Relaxed structures from a DFT study of Fe on In's site at the In core of the 30° Shockley partial in InP (F-43m)

They can include metastable forms and reference structures, such as a clean host or a free molecule. Learned potentials proposed many of the starting structures, and made any amorphous part.

The defect in the dipole's cell (FeIn287P288, net moment 5 μB), relaxed in r2SCAN:
576
Lattice="22.3452 -20.4671 0.9988 21.172 20.4671 -0.9253 0 0 16.707" pbc="T T T"
P 13.006 9.791 -0.406
In 27.553 7.214 -0.254
P 27.514 9.772 -0.256
In 15.434 10.635 -0.276
In 29.911 10.633 -0.34
P 15.465 13.197 -0.25
P 17.896 6.389 -0.227
P 25.145 6.372 -0.195
In 20.316 7.227 -0.191
P 20.285 9.782 -0.206
In 22.699 10.627 -0.202
P 22.699 13.184 -0.162
In 17.89 14.044 -0.171
In 25.105 14.033 -0.197
In 25.229 3.816 -0.134
P 17.963 16.601 -0.077
P 25.13 16.589 -0.113
In 20.386 17.47 -0.055
In 15.861 0.442 0.034
In 22.943 0.413 0.024
P 13.523 -0.481 0.14
In 28.011 -2.96 0.235
In 13.549 -3.037 0.294
P 30.529 -7.227 0.391
P 32.974 -3.74 0.366
In 11.177 -6.572 0.485
In 32.949 -6.32 0.483
P 11.227 -4.055 0.495
P 8.739 -7.291 0.622
In 6.347 -3.009 0.74
In 35.409 -2.916 0.847
P 6.393 -0.445 0.875
In 4.059 0.468 0.996
P 42.958 -0.439 1.101
In 40.563 0.426 1.167
P 4.405 3.003 1.247
P 35.602 -0.38 1.272
In 6.857 3.833 1.306
P 6.921 6.39 1.421
P 33.423 3.19 1.55
In 35.871 3.884 1.488
P 9.976 -0.64 1.633
P 35.961 6.434 1.556
In 9.359 7.207 1.617
P 11.893 2.921 1.718
In 31.163 7.245 1.67
P 31.136 9.801 1.72
In 11.795 10.675 1.664
In 14.304 3.827 1.844
P 14.245 6.384 1.764
P 28.768 6.378 1.824
P 16.653 9.789 1.824
In 26.313 10.623 1.839
P 26.454 2.972 1.949
In 28.864 3.817 1.855
P 21.527 6.376 1.904
In 16.67 7.231 1.851
In 23.939 7.221 1.893
P 23.904 9.778 1.884
In 19.075 10.633 1.881
P 19.091 13.192 1.92
P 26.306 13.18 1.877
In 21.506 14.044 1.937
P 31.277 -0.444 1.979
P 19.188 2.976 1.954
In 21.604 3.821 1.969
P 21.565 16.603 2.03
In 23.976 17.468 2.002
P 24.181 -0.439 2.109
In 12.245 0.409 2.143
In 19.35 0.426 2.134
In 26.582 0.419 2.069
P 16.948 -0.428 2.184
P 19.52 -17.482 2.296
In 21.928 -16.619 2.25
P 22.003 -14.061 2.335
In 24.419 -13.21 2.341
In 21.995 -6.392 2.339
P 21.932 -3.836 2.262
In 17.103 -2.982 2.299
In 24.346 -2.99 2.269
In 33.5 0.733 2.296
In 17.191 -13.196 2.395
P 24.445 -10.65 2.372
P 17.198 -10.642 2.426
In 19.606 -9.795 2.375
In 26.865 -9.804 2.416
P 19.583 -7.239 2.358
P 26.858 -7.245 2.384
In 14.751 -6.41 2.447
P 14.709 -3.851 2.408
P 29.238 -3.832 2.356
In 31.658 -2.943 2.392
In 29.28 -6.39 2.459
In 9.963 -3.106 2.478
P 31.727 -10.684 2.561
In 12.372 -9.83 2.563
P 12.357 -7.278 2.608
P 34.163 -7.217 2.599
In 7.534 -6.441 2.718
In 36.596 -6.393 2.825
P 7.56 -3.889 2.778
In 7.824 0.428 2.805
P 36.654 -3.832 2.916
In 39.102 -3.005 3.017
P 2.971 -0.439 3.103
P 39.359 -0.455 3.235
In 0.581 0.435 3.163
In 36.968 0.381 3.338
P 8.134 2.929 3.379
P 37.059 2.966 3.547
In 10.593 3.726 3.746
P 10.584 6.31 3.728
In 34.773 7.268 3.662
In 32.375 3.988 3.765
P 32.345 6.516 3.789
In 13.002 7.215 3.834
P 13.006 9.789 3.772
In 29.933 10.638 3.821
In 27.563 7.23 3.912
P 27.527 9.786 3.916
In 15.431 10.641 3.902
P 15.453 13.205 3.928
P 15.529 2.971 3.97
P 30.036 2.967 3.957
In 17.957 3.818 4.027
In 25.237 3.822 4.031
P 17.889 6.376 3.952
P 25.157 6.378 3.977
In 20.31 7.222 3.987
P 20.287 9.781 3.97
In 22.702 10.632 3.976
P 22.715 13.192 4.014
In 17.879 14.044 4.01
In 25.125 14.049 3.979
In 30.122 0.391 4.1
P 22.829 2.972 4.061
P 17.94 16.602 4.112
P 25.19 16.612 4.062
In 20.361 17.465 4.127
P 27.734 -0.452 4.197
P 20.588 -0.436 4.207
In 15.662 0.425 4.236
In 22.983 0.42 4.19
P 23.124 -17.474 4.337
In 25.546 -16.612 4.342
In 20.723 -2.988 4.346
In 18.288 -16.628 4.384
P 25.626 -14.055 4.434
In 20.79 -13.211 4.428
P 23.208 -7.243 4.435
In 18.379 -6.394 4.449
P 18.321 -3.839 4.38
P 25.566 -3.846 4.377
In 27.986 -2.993 4.419
P 13.223 -0.437 4.369
P 18.381 -14.066 4.47
In 28.051 -13.209 4.501
P 20.81 -10.65 4.462
P 28.09 -10.646 4.516
In 16.001 -9.8 4.526
In 23.225 -9.801 4.456
P 15.976 -7.247 4.519
In 25.628 -6.402 4.462
P 32.989 -3.731 4.541
In 13.476 -2.989 4.475
P 13.602 -10.656 4.621
In 30.518 -9.795 4.629
P 30.532 -7.222 4.567
In 11.115 -6.366 4.67
In 32.952 -6.313 4.658
P 11.059 -3.773 4.688
P 8.736 -7.271 4.792
In 6.434 -3.002 4.908
In 35.451 -2.967 5.017
P 6.737 -0.441 4.999
In 4.29 0.427 5.138
In 33.589 0.689 5.122
P 42.873 -0.441 5.292
In 40.481 0.43 5.371
P 4.441 2.982 5.413
P 35.821 -0.463 5.469
In 6.88 3.816 5.464
P 6.931 6.379 5.584
In 35.948 3.903 5.671
P 35.977 6.45 5.74
P 33.555 3.134 5.847
In 9.363 7.207 5.786
In 11.794 10.676 5.839
P 11.843 2.887 5.926
P 14.231 6.361 5.945
In 31.141 7.295 5.898
P 31.13 9.838 5.911
In 14.276 3.796 6.034
In 28.822 3.83 6.028
P 28.759 6.389 6
In 16.659 7.219 6.027
P 16.649 9.78 5.997
In 26.315 10.616 6.015
P 19.198 2.977 6.127
P 26.425 2.969 6.132
In 21.613 3.821 6.142
P 21.531 6.375 6.079
In 23.944 7.218 6.066
P 23.906 9.774 6.059
In 19.072 10.627 6.056
P 19.094 13.187 6.092
P 26.301 13.171 6.058
In 21.509 14.044 6.107
P 31.477 -0.376 6.172
P 21.572 16.603 6.194
In 23.982 17.477 6.159
P 16.971 -0.435 6.281
P 24.156 -0.444 6.303
In 19.367 0.426 6.268
In 26.548 0.416 6.275
In 21.906 -16.616 6.426
P 21.928 -3.838 6.449
P 19.492 -17.477 6.466
P 21.995 -14.058 6.512
In 24.41 -13.2 6.519
P 24.445 -10.642 6.547
P 19.583 -7.235 6.543
In 21.995 -6.393 6.521
P 14.711 -3.857 6.535
P 29.263 -3.812 6.529
In 17.104 -2.988 6.455
In 24.341 -2.994 6.452
In 17.206 -13.186 6.574
P 17.204 -10.632 6.611
In 19.612 -9.791 6.557
In 26.867 -9.796 6.596
P 26.867 -7.235 6.561
In 14.759 -6.412 6.605
In 29.292 -6.376 6.635
In 31.685 -2.902 6.566
In 12.105 0.402 6.564
P 31.728 -10.685 6.735
In 12.376 -9.826 6.702
P 12.361 -7.277 6.698
P 34.16 -7.217 6.776
In 7.531 -6.461 6.903
In 9.928 -3.106 6.918
In 36.592 -6.396 7.017
P 7.53 -3.911 6.997
P 36.64 -3.837 7.127
In 39.08 -2.991 7.207
P 3 -0.427 7.191
In 7.681 0.445 7.232
In 0.602 0.436 7.278
P 39.292 -0.438 7.459
In 36.897 0.458 7.602
P 8.09 2.965 7.58
P 9.932 -0.631 7.743
P 37.087 3.012 7.758
In 34.763 7.285 7.841
In 10.561 3.745 7.942
P 10.575 6.324 7.907
P 13.005 9.792 7.948
In 32.365 3.916 7.959
P 32.353 6.467 7.963
In 12.997 7.219 8.011
In 29.912 10.637 8.014
P 15.561 2.977 8.143
P 30.004 3.003 8.13
P 17.898 6.389 8.127
In 27.554 7.215 8.099
P 20.287 9.782 8.147
P 27.516 9.772 8.098
In 15.434 10.635 8.079
P 15.464 13.197 8.105
In 30.196 0.458 8.215
P 22.818 2.967 8.246
In 17.977 3.837 8.199
In 25.226 3.817 8.221
P 25.147 6.372 8.159
In 20.319 7.226 8.163
In 22.702 10.626 8.152
P 22.701 13.183 8.191
In 17.889 14.045 8.182
In 25.108 14.032 8.156
P 25.131 16.588 8.24
P 27.8 -0.432 8.346
P 17.961 16.603 8.276
In 20.385 17.471 8.299
P 20.539 -0.431 8.393
In 15.862 0.443 8.388
In 22.945 0.413 8.378
P 23.125 -17.474 8.5
In 25.551 -16.616 8.499
In 20.704 -2.984 8.524
P 13.524 -0.48 8.494
In 18.32 -16.618 8.581
P 25.628 -14.058 8.599
In 20.797 -13.205 8.61
P 20.818 -10.646 8.64
In 23.232 -9.797 8.636
P 23.217 -7.24 8.612
In 18.365 -6.388 8.628
In 25.635 -6.393 8.637
P 18.297 -3.831 8.559
P 25.58 -3.837 8.552
In 13.55 -3.036 8.648
In 28.001 -2.978 8.588
P 18.39 -14.057 8.653
In 28.057 -13.222 8.667
P 28.09 -10.657 8.691
In 15.986 -9.793 8.705
P 15.957 -7.236 8.7
P 30.528 -7.228 8.745
P 32.973 -3.739 8.721
P 13.576 -10.626 8.8
In 30.516 -9.801 8.804
In 11.179 -6.571 8.839
In 32.948 -6.319 8.837
P 11.229 -4.054 8.849
P 8.74 -7.288 8.975
In 6.349 -3.013 9.094
In 35.409 -2.92 9.205
P 6.393 -0.447 9.228
In 4.059 0.467 9.348
P 42.952 -0.437 9.454
In 40.555 0.426 9.52
P 35.605 -0.386 9.641
P 4.403 3.003 9.598
In 6.856 3.833 9.659
P 6.92 6.39 9.775
In 35.923 3.894 9.874
P 35.97 6.444 9.912
P 9.977 -0.64 9.986
In 9.359 7.207 9.97
In 11.794 10.676 10.018
P 11.894 2.921 10.072
P 33.514 3.158 10.067
P 14.245 6.384 10.117
In 31.149 7.282 10.066
P 31.133 9.829 10.088
In 14.305 3.827 10.197
In 28.836 3.825 10.248
P 28.766 6.384 10.183
In 16.671 7.23 10.205
P 16.654 9.789 10.177
P 23.907 9.777 10.238
In 19.075 10.633 10.234
In 26.317 10.622 10.195
P 26.307 13.179 10.231
P 31.277 -0.447 10.347
P 19.193 2.977 10.31
P 26.436 2.969 10.314
In 21.61 3.821 10.328
P 21.53 6.376 10.259
In 23.943 7.22 10.25
P 19.092 13.192 10.273
In 21.507 14.044 10.289
In 26.583 0.415 10.425
P 21.565 16.603 10.382
In 23.977 17.467 10.355
P 16.95 -0.426 10.539
P 24.181 -0.441 10.463
In 12.245 0.41 10.497
In 19.352 0.428 10.488
In 21.923 -16.62 10.606
P 21.931 -3.836 10.616
In 24.345 -2.992 10.623
P 19.513 -17.481 10.656
P 22.001 -14.062 10.69
In 24.417 -13.211 10.695
P 24.444 -10.652 10.726
In 19.61 -9.792 10.729
P 19.585 -7.236 10.712
P 26.857 -7.247 10.739
In 21.997 -6.391 10.693
P 29.235 -3.836 10.71
In 17.105 -2.98 10.653
In 31.656 -2.948 10.75
In 33.508 0.696 10.703
In 17.2 -13.19 10.751
P 17.203 -10.636 10.78
In 26.865 -9.806 10.771
In 14.754 -6.405 10.802
In 29.279 -6.393 10.814
P 14.71 -3.847 10.763
In 9.964 -3.107 10.832
P 31.727 -10.684 10.915
In 12.377 -9.821 10.922
P 12.358 -7.27 10.964
P 34.162 -7.216 10.953
In 7.537 -6.446 11.076
P 7.562 -3.892 11.133
In 36.596 -6.392 11.181
In 7.824 0.428 11.157
P 36.652 -3.832 11.276
In 39.101 -3.006 11.372
P 2.971 -0.44 11.455
In 0.581 0.435 11.514
P 39.361 -0.456 11.593
In 36.972 0.38 11.709
P 8.134 2.929 11.731
P 37.072 2.963 11.938
In 34.773 7.266 12.021
In 10.592 3.726 12.098
P 10.584 6.31 12.081
P 13.006 9.789 12.125
In 32.384 3.984 12.218
P 32.346 6.513 12.16
In 13.001 7.215 12.187
In 29.934 10.638 12.198
P 15.529 2.971 12.324
P 30.04 2.967 12.326
P 17.889 6.375 12.305
P 25.159 6.377 12.336
In 20.31 7.222 12.341
In 27.565 7.231 12.277
P 20.287 9.781 12.323
P 27.527 9.787 12.276
In 15.431 10.641 12.255
In 22.702 10.632 12.329
P 15.454 13.204 12.282
In 25.125 14.049 12.333
P 22.836 2.973 12.424
In 17.958 3.818 12.381
In 25.245 3.821 12.406
P 22.715 13.192 12.367
In 17.88 14.043 12.363
P 25.191 16.612 12.415
In 22.985 0.421 12.544
In 30.122 0.39 12.469
P 17.942 16.6 12.465
In 20.363 17.464 12.48
P 27.733 -0.452 12.554
P 20.589 -0.435 12.562
In 15.662 0.425 12.59
P 23.125 -17.474 12.689
In 25.547 -16.613 12.694
P 18.321 -3.839 12.734
P 25.565 -3.846 12.732
In 20.724 -2.988 12.7
P 13.222 -0.437 12.723
In 18.297 -16.628 12.757
P 18.383 -14.066 12.828
P 25.627 -14.056 12.788
In 20.791 -13.21 12.784
P 20.81 -10.65 12.817
In 23.225 -9.801 12.811
P 23.207 -7.243 12.789
In 18.379 -6.394 12.803
In 25.627 -6.402 12.816
In 13.476 -2.989 12.83
In 27.985 -2.993 12.773
In 28.051 -13.209 12.855
P 28.09 -10.646 12.871
In 16.001 -9.8 12.88
P 15.977 -7.248 12.873
P 30.532 -7.221 12.922
P 32.987 -3.729 12.898
P 13.603 -10.657 12.977
In 30.518 -9.795 12.983
In 11.115 -6.365 13.027
In 32.952 -6.312 13.013
P 11.059 -3.772 13.044
P 8.737 -7.271 13.156
In 6.435 -3.002 13.261
In 35.448 -2.957 13.375
P 6.737 -0.441 13.351
In 4.291 0.427 13.49
In 33.579 0.728 13.528
P 42.879 -0.443 13.645
In 40.49 0.429 13.724
P 35.813 -0.454 13.836
P 4.442 2.982 13.766
In 6.881 3.816 13.817
P 6.932 6.379 13.938
In 35.899 3.883 14.046
P 35.968 6.434 14.097
In 9.364 7.207 14.139
In 11.795 10.676 14.193
P 11.842 2.887 14.279
P 14.23 6.361 14.298
In 31.161 7.257 14.293
P 31.136 9.809 14.28
P 33.484 3.161 14.373
In 14.275 3.796 14.386
In 28.872 3.828 14.426
P 21.529 6.375 14.433
P 28.765 6.386 14.36
In 16.658 7.218 14.38
In 23.942 7.219 14.422
P 16.649 9.78 14.35
P 23.903 9.775 14.413
In 19.072 10.627 14.409
In 26.312 10.617 14.371
P 19.094 13.186 14.445
P 26.299 13.173 14.413
P 31.472 -0.376 14.539
P 19.196 2.976 14.481
P 26.46 2.975 14.501
In 21.61 3.82 14.498
In 21.509 14.043 14.46
P 21.573 16.602 14.547
In 23.983 17.477 14.512
P 16.97 -0.437 14.635
In 19.366 0.425 14.622
In 26.55 0.421 14.633
P 24.158 -0.442 14.658
P 19.506 -17.48 14.829
In 21.916 -16.616 14.782
P 21.929 -3.838 14.803
In 17.102 -2.99 14.809
In 24.343 -2.992 14.807
P 21.998 -14.057 14.866
In 17.197 -13.196 14.929
In 24.412 -13.199 14.873
P 24.445 -10.641 14.902
In 19.607 -9.795 14.911
P 19.581 -7.238 14.897
P 26.867 -7.234 14.915
In 21.994 -6.393 14.875
P 14.71 -3.861 14.889
P 29.261 -3.812 14.883
In 31.681 -2.9 14.924
In 12.104 0.402 14.918
P 17.199 -10.641 14.965
In 26.868 -9.795 14.95
In 14.757 -6.417 14.96
In 29.291 -6.375 14.99
P 31.729 -10.685 15.089
In 12.374 -9.834 15.059
P 12.36 -7.284 15.054
P 34.161 -7.217 15.13
In 7.528 -6.457 15.261
In 9.927 -3.105 15.272
In 36.593 -6.394 15.37
P 7.528 -3.909 15.353
P 36.642 -3.835 15.479
P 3.003 -0.428 15.544
In 39.083 -2.993 15.56
In 0.606 0.436 15.632
In 7.681 0.445 15.585
P 39.308 -0.442 15.813
P 8.089 2.965 15.934
In 36.917 0.453 15.953
P 9.932 -0.63 16.097
P 37.09 3.006 16.111
In 34.725 7.241 16.193
In 10.561 3.745 16.295
Fe 32.376 3.906 16.31
P 10.575 6.324 16.26
P 32.356 6.278 16.32
In 12.997 7.219 16.364
P 15.558 2.976 16.496
P 30.179 3.065 16.492
In 30.207 0.504 16.567
P 22.82 2.967 16.599
In 17.972 3.837 16.551
P 20.537 -0.434 16.747
P 27.813 -0.41 16.701
P 23.133 -17.475 16.855
In 18.319 -16.618 16.933
In 25.556 -16.615 16.853
P 18.294 -3.838 16.913
P 25.589 -3.827 16.906
In 20.702 -2.987 16.877
P 18.39 -14.058 17.006
P 25.63 -14.058 16.953
In 20.796 -13.205 16.963
In 28.059 -13.222 17.021
P 28.091 -10.656 17.044
P 20.819 -10.646 16.994
In 23.232 -9.794 16.989
P 23.22 -7.236 16.966
In 18.358 -6.397 16.982
In 25.639 -6.386 16.991
In 15.972 -9.813 17.058
P 15.95 -7.251 17.054
P 13.562 -10.66 17.153
In 30.517 -9.8 17.158
